Simulation summary

With r2SCAN + spin-orbit coupling, we obtain for La3Ta2N5Se2 (I4/mmm, no. 139) (remark: The undoped crystal's own electrons and holes change the coefficient by 10 μV/K or more up to 10¹⁹ per cm³ at 600 K and up to 10²⁰ at 900 K, and the second set's often at heavier doping and lower temperature too. Those values, of which some even have their sign reversed, hang on the gap, and on giving electrons and holes the same relaxation time. r2SCAN usually makes a gap too narrow. HSE06 gives these bands a gap of 0.72 eV) a undoped Seebeck coefficient (a, 300 K) of -227 μV/K, a undoped Seebeck coefficient (a, 600 K) of -156 μV/K, a undoped Seebeck coefficient (a, 900 K) of -110 μV/K, a undoped Seebeck coefficient (c, 300 K) of 772 μV/K, a undoped Seebeck coefficient (c, 600 K) of 556 μV/K and a undoped Seebeck coefficient (c, 900 K) of 435 μV/K. With HSE06 + spin-orbit coupling, we obtain for Cu2HgSiSeS3 (Cm, no. 8) a undoped Seebeck coefficient (900 K) of -464 μV/K. With r2SCAN + spin-orbit coupling, we obtain for Pb2CdUO6 (P2_1/c, no. 14) a undoped Seebeck coefficient (900 K) of 892 μV/K. With HSE06 + spin-orbit coupling, we obtain for B2 TiOs a undoped Seebeck coefficient (300 K) of -1 μV/K, a undoped Seebeck coefficient (600 K) of -1 μV/K and a undoped Seebeck coefficient (900 K) of 1 μV/K. Calculations on Au3P11 (Cm, no. 8) with HSE06 + spin-orbit coupling yield a undoped Seebeck coefficient (best conducting, 600 K) of 416 μV/K, a undoped Seebeck coefficient (best conducting, 900 K) of 298 μV/K, a undoped Seebeck coefficient (second, 600 K) of 128 μV/K, a undoped Seebeck coefficient (second, 900 K) of 105 μV/K, a undoped Seebeck coefficient (third, 600 K) of -166 μV/K and a undoped Seebeck coefficient (third, 900 K) of -77 μV/K. With r2SCAN + spin-orbit coupling, we obtain for Sr3SiO (Imma, no. 74) (remark: The undoped crystal's own electrons and holes change the coefficient by 10 μV/K or more up to 10¹⁸ per cm³ at 600 K and up to 10¹⁹ at 900 K, and the second set's often at heavier doping and lower temperature too. Those values hang on the gap, and on giving electrons and holes the same relaxation time. r2SCAN usually makes a gap too narrow. HSE06 gives these bands a gap of 0.58 eV) a undoped Seebeck coefficient (300 K) of -25 μV/K, a undoped Seebeck coefficient (600 K) of 12 μV/K and a undoped Seebeck coefficient (900 K) of 17 μV/K. With r2SCAN + spin-orbit coupling, we obtain for Ca2ZnP2 (Cmc2_1, no. 36) a undoped Seebeck coefficient (600 K) of -308 μV/K and a undoped Seebeck coefficient (900 K) of -230 μV/K. With r2SCAN + spin-orbit coupling, we obtain for Ag3P11 (Cm, no. 8) (remark: The undoped crystal's own electrons and holes change the coefficient by 10 μV/K or more up to 10¹⁸ per cm³ at 900 K, and the second set's often at heavier doping and lower temperature too. Those values hang on the gap, and on giving electrons and holes the same relaxation time. r2SCAN usually makes a gap too narrow. HSE06 gives these bands a gap of 1.44 eV) a undoped Seebeck coefficient (best conducting, 600 K) of 321 μV/K, a undoped Seebeck coefficient (best conducting, 900 K) of 212 μV/K, a undoped Seebeck coefficient (second, 600 K) of -47 μV/K, a undoped Seebeck coefficient (second, 900 K) of -52 μV/K, a undoped Seebeck coefficient (third, 600 K) of 208 μV/K and a undoped Seebeck coefficient (third, 900 K) of 178 μV/K. With r2SCAN + spin-orbit coupling, we obtain for LaBi5O9 (Cm) (remark: The undoped crystal's own electrons and holes change the coefficient by 10 μV/K or more up to 10¹⁸ per cm³ at 900 K, and the second set's often at heavier doping and lower temperature too. Those values hang on the gap, and on giving electrons and holes the same relaxation time. r2SCAN usually makes a gap too narrow. HSE06 gives these bands a gap of 2.06 eV) a undoped Seebeck coefficient (best conducting, 900 K) of -292 μV/K, a undoped Seebeck coefficient (second, 900 K) of -848 μV/K and a undoped Seebeck coefficient (third, 900 K) of -760 μV/K. With HSE06 + spin-orbit coupling, we obtain for BaScSe2F (P4/mmm) a undoped Seebeck coefficient (900 K) of -144 μV/K. Calculations on CaSn5Se6 (C2/m, no. 12) with r2SCAN + spin-orbit coupling (remark: The undoped crystal's own electrons and holes change the coefficient by 10 μV/K or more up to 10¹⁹ per cm³ at 600 K and up to 10¹⁹ at 900 K, and the second set's often at heavier doping and lower temperature too. Those values hang on the gap, and on giving electrons and holes the same relaxation time. r2SCAN usually makes a gap too narrow. HSE06 gives these bands a gap of 0.35 eV) yield a undoped Seebeck coefficient (best conducting, 300 K) of 38 μV/K, a undoped Seebeck coefficient (best conducting, 600 K) of 50 μV/K, a undoped Seebeck coefficient (best conducting, 900 K) of 49 μV/K, a undoped Seebeck coefficient (second, 300 K) of 84 μV/K, a undoped Seebeck coefficient (second, 600 K) of 45 μV/K and a undoped Seebeck coefficient (second, 900 K) of 21 μV/K. Calculations on Cu2GeO3 (Imm2, no. 44) with HSE06 + spin-orbit coupling yield a undoped Seebeck coefficient (900 K) of -644 μV/K.